r2SCAN run on TaV2Re2 (I4/mmm), non-spin-polarized finished: volume = 14.7 Å^3/atom
r²SCAN+rVV10 run on BiTiSbO6 (P312) finished: magnetic moment = 0.00 μB per atom
r²SCANh run on Na2InAlSn4 (P21) finished: calculated bandgap energy = 0.85 eV
r2SCAN run on Na2Si2O5 (Pbcn) finished: magnetic moment = 0.00 μB per atom
r2SCAN run on BaTa2Si4O14 (Cmm2) finished: bulk modulus = 122 GPa
PBEsol run on Ni3GaAlGe (P-6m2) finished: formation enthalpy = -0.44 eV atom⁻¹
r²SCAN+rVV10 run on BiAlSe2 (R-3m), (01-15)-oriented surface finished: work function = 4.86 eV
Boltzmann equation in PET-MAD, on a structure that the potential relaxed and DFT didn't run on LaZnAlP2O (R3m), temperature: 300 finished: fractional contribution of the wave-like channel to κph at T = 300 K from the BTE using a machine-learning potential (MLP) = 0.96 %, relative weight of the four-phonon channel in the scattering of phonons that carry heat, from MLIP-based Boltzmann transport at 300 K = 6.9 %, cutoff MFP giving half of the total lattice thermal conductivity at 300 K by the BTE with a machine-learned force field = 66.8 nm, aa component of the lattice thermal conductivity tensor at 300 K (phonon Boltzmann equation, ML interatomic potential) = 10.02 W/(m·K), b-axis lattice thermal conductivity at 300 K (machine-learned interatomic potential, phonon BTE) = 10.02 W/(m·K), c-axis lattice thermal conductivity at 300 K from the Boltzmann transport equation with a machine-learned potential = 6.43 W/(m·K)
r²SCAN+rVV10 run on Tl2InGaTe4 (I-42m) finished: modulus of rigidity = 16 GPa, elastic modulus (E) = 40 GPa
G₀W₀@r²SCAN (with r²SCAN's spin-orbit coupling added) run on Ge3TeSe2 (P3m1) finished: calculated smallest direct gap from G0W0 with spin-orbit coupling = 0.78 eV, calculated G₀W₀+SOC gap difference Eg(direct) − Eg(fundamental) = 0.19 eV
r²SCAN+DMFT at 600 K with no U on the anions, paramagnetic, from the conductivity under 0.5 eV run on Ca3LaTi4N8 (Cmm2), double counting: following, bands: r2scan, kelvin: 600, wavelength: 5000 finished: DMFT plasma frequency from the optical conductivity below 0.5 eV = 2.19 eV
G₀W₀@r²SCAN, with spin-orbit coupling where it matters, at 300 K run on Ca2SnGeTe4 (Pm), start: r²SCAN, carriers: holes finished: G0W0 hole density-of-states effective mass = 0.23 m_e
r2SCAN run on SrZn2N2 (P-3m1), (10-10) surface finished: surface energy = 0.95 J/m2
r2SCAN run on NaGaAlSnAs3 (R3m) finished: formation enthalpy = -0.46 eV atom⁻¹
HSE06 run on La6O8(O2) (P-31m) finished: calculated Eg^dir = 4.95 eV, calculated band gap with SOC = 4.93 eV
r2SCAN run on ScTaOs2 (Fm-3m) finished: bulk modulus = 249 GPa
r²SCAN+rVV10 run on CaY7Bi2Se6 (Fm-3m) finished: bulk modulus = 73 GPa
r²SCAN+D4 run on Hg9Sc2Ge4F24 (P-1) finished: crystallographic density Dx = 7.24 g/cc, energy above the lowest-energy combination of other phases = 6 meV atom⁻¹, N(EF) = 0.05 per eV per atom
r2SCAN run on Cu3Ag (P4/nmm) finished: √⟨v_F²⟩ = 11.39 10⁵ m/s, plasma frequency ωp along a = 8.73 eV, ωp (E ∥ b) = 8.73 eV, plasma frequency ωp along c = 8.38 eV
r²SCAN+rVV10 with the gap of HSE06, with independent particles run on Bi14O14(TeO3)4Te3 (Fmm2) finished: k (film, λ = 248 nm) = 1.70, 248 nm refractive index (RI) of the film = 2.58
r²SCAN's bands fitted to HSE06's (with spin-orbit coupling) run on BaZrN2 (P4/nmm), temperature: 300, bands: hse06, carriers: electrons, doping: 19 finished: E_CBM − E_VBM of the bands used (HSE06+SOC) = 2.04 eV
r²SCAN+U run on WMo2O6 (Pbcn) finished: calculated Eg^dir = 1.73 eV
HSE06 run on indium pyrosilicate (C2/m) (remark: or more) finished: smallest HSE06-calculated vertical energy difference between the electron band and the next band near the CB edge = 3 eV
r²SCAN+U+rVV10 run on nickel aluminum oxide (Imma) finished: bulk modulus = 230 GPa